DFT results

- Bi2UO6 [P-3m1, No. 164], (10-10)-oriented surface, 10.0 Å film: PBEsol E_vac − E_CBM 4.53 eV
- In3N2P [P1, No. 1], point defect O_N (site 3 of 4), 1 in 8: MS0 (remark: doubtful: it includes the strain energy of another functional's geometry) energy of substitution -2.58 eV
- Sn6Cu3AuCo2 [P312, No. 149], (11-20)-oriented surface, 3.5 Å film: r2SCAN electronic DOS in a window of about ±0.2 eV centered on the Fermi energy 0.758 states/eV per atom
- GaMn6ScGe5 [P-6m2, No. 187], neutral point defect Mn_Ge (site 3 of 4), 39-atom cell, from the pure elements: HSE06 (remark: doubtful: it includes the strain energy of another functional's geometry) E_form 0.93 eV